- amorphous SiO2 with 4.1 OH/nm², reaction O-H* + Ta(NMe2)5 → O-Ta(NMe2)4* + HNMe2 (Ta(NMe2)5 = pentakis(dimethylamido)tantalum) at a full inhibitor layer of bis(dimethylamino)dimethylsilane (bound by SiMe2(NMe2)2 + H* → SiC4H12N* + C2H7N; 2.1 per nm²), less one molecule per cell,, 1.45 nm² supercell, gas pressure 10 Pa: transition-state theory on optB88-vdW//r²SCAN+rVV10 (remark: not checked against measurements; one patch of a glass that a learned potential made; the reference layer relaxed to a lower form; the slab has a lower form; with estimated vibrations) k_B T² d ln k/dT for the reaction from the adsorbed state at 250 °C 0.38 eV, log10 of the rate constant from the adsorbed state in s⁻¹ at 250 °C 10.7, log k_b (base 10, backward reaction, s⁻¹) at 250 °C 11.9, log10 of the reactive sticking probability at 250 °C 0.0
- amorphous Al2O3 with 7.2 OH/nm², reaction OH* + triazole → C2H2N3* + H2O (triazole = 1,2,4-triazole), 1.11 nm² supercell, gas pressure 10 Pa: transition-state theory on optB88-vdW//r²SCAN+rVV10 (remark: r2SCAN+rVV10 missed its lab check on sticking probabilities; a lower path may exist; includes a surface proton's move; one patch of a glass that a learned potential made; other bonds change too; the slab has a lower form) k_B T² d ln k/dT for the reaction from the adsorbed state at 250 °C 1.21 eV, log10 of the rate constant from the adsorbed state in s⁻¹ at 250 °C 0.4
- bare Cu(111), reaction RuO4 → RuO3* + O* at a full inhibitor layer of hexafluoroacetylacetone (enol) (bound by Hhfac → C5HO2F6* + ½ H2; 2.7 per nm²), 1.48 nm² cell, gas at 10 Pa: transition-state theory on r²SCAN+rVV10 (remark: not checked against measurements; an unconfirmed saddle; the inhibitors move aside, over an unknown barrier; with estimated vibrations) k_B T² d ln k/dT for the reaction from the adsorbed state at 250 °C 0.99 eV, base-10 logarithm of the Arrhenius A factor for reaction from the adsorbed precursor state in s⁻¹ at 250 °C 13.2, log10 of the rate constant from the adsorbed state in s⁻¹ at 250 °C 3.6, log k_b (base 10, backward reaction, s⁻¹) at 250 °C 10.7, base-10 logarithm of the per-site forward rate in s⁻¹ at 250 °C, assuming no reverse reaction 3.5
- amorphous Ta2O5 with 4.7 OH/nm², reaction C5H13O2Si* + H2 → C5H14O2Si + H* at a full inhibitor layer of trimethoxy(propyl)silane (bound by Si(nPr)(OMe)3 + H* → SiC5H13O2* + CH4O; 1.6 per nm²), 1.27 nm² supercell, gas pressure 10 Pa: transition-state theory on HSE06-D3(BJ)//r²SCAN+rVV10 (remark: r2SCAN+rVV10 missed its lab check on layers' densities and losses; one patch of a glass that a learned potential made; the slab has a lower form) k_B T² d ln k/dT for the reaction from the adsorbed state at 250 °C 2.32 eV, log10 of the rate constant from the adsorbed state in s⁻¹ at 250 °C -11.1, log k_b (base 10, backward reaction, s⁻¹) at 250 °C 3.2, E_a for desorption of the gaseous product (Arrhenius, 250 °C) 1.26 eV, log10 of the first-order rate constant for desorption of the gaseous product in s⁻¹ at 250 °C 7.0, log10 of the reactive sticking probability at 250 °C -24.6